First-principles data

r2SCAN predicts that the (111) surface of half-Heusler TiPtSn (space group F-43m) (ending in Sn over Pt, from the bulk band edges) has a conduction band minimum below the vacuum level of 3.51 eV.
r2SCAN predicts that a (11-1) slab of monoclinic indium gallium nitride (In3GaN4) (space group Cm) (outermost layer InGaN2, subsurface In2N2, from the bulk band edges) has a conduction band minimum below the vacuum level of 5.41 eV.
HSE06 predicts that the (112) surface of Cu2HgSiSe4 (space group I-42m) (ending in Se over Cu2HgSi, from the bulk band edges) has a conduction band minimum below the vacuum level of 5.59 eV.
HSE06 predicts that a (201) slab of tetragonal magnesium nickel oxide (Mg7NiO8) (space group P4/mmm) (outermost layer Mg2O2, subsurface MgNiO2, from the bulk band edges) has a conduction band minimum below the vacuum level of 0.49 eV.
r2SCAN gives the (02-21) surface of Ba3SrIrO6 (space group R-3c) (ending in O over O, BaSrO (out of BaSrO2) and O, from the bulk band edges) a conduction band minimum below the vacuum level of 2.81 eV.
HSE06 gives a (103) slab of tetragonal lanthanum oxychloride (outermost layer Cl, subsurface LaO, from the bulk band edges) a conduction band minimum below the vacuum level of 1.31 eV.
r2SCAN predicts that the (001) surface of Ba2NdBiO6 (space group C2/m) (ending in half a plane of Bi over 2 O, from the bulk band edges) (remark: 4f levels left out) has a conduction band minimum below the vacuum level of 1.98 eV.
HSE06 gives the (001) surface of InSb3S6 (space group P21/m) (ending in S over Sb and S, from the bulk band edges) a conduction band minimum below the vacuum level of 4.29 eV.
r2SCAN+rVV10 gives the (10-11) surface of BaMg2Bi2 (space group P-3m1) (ending in Mg over Bi, from the bulk band edges) a conduction band minimum below the vacuum level of 2.69 eV.
HSE06 predicts that a (010) slab of monoclinic LiBH4·H2O (space group P2_1/c) (outermost layer 2 H, subsurface O, from the bulk band edges) has a conduction band minimum below the vacuum level of 0.21 eV.
HSE06 gives a (-113) slab of triclinic barium zirconium nitride (Ba4ZrN4) (space group P-1) (outermost layer N (out of Ba2ZrN2), subsurface Ba (out of BaN), N (out of BaN), Ba2ZrN (out of Ba2ZrN2) and BaN, from the bulk band edges) a conduction band minimum below the vacuum level of 0.83 eV.
r2SCAN+U+rVV10 gives a (10-10) slab of hexagonal rubidium tungsten chloride (Rb3W2Cl9) (space group P6_3/mmc) (outermost layer a half layer of RbCl, subsurface 2 Cl, from the bulk band edges) a conduction band minimum below the vacuum level of 1.84 eV.